* a-InGaZnO4, O atom (neighbours Zn at 1.92 Å (which has 4 O), In at 2.00 Å (4 O), In at 2.07 Å (6 O)), non-defective cell, melt-quench realization 8, spectrum broadened by 1 eV, photon energies calibrated using the experimental ZnO peak: r2SCAN with half a core hole (remark: not checked against measurements; a learned potential made the glass) peak cross-section of the O K-edge absorption (1st of 4 peaks) 0.86 Mb, peak cross-section of the O K-edge absorption (2nd of 4 peaks) 0.84 Mb, peak cross-section of the O K-edge absorption (3rd of 4 peaks) 0.82 Mb, peak cross-section of the O K-edge absorption (4th of 4 peaks) 0.54 Mb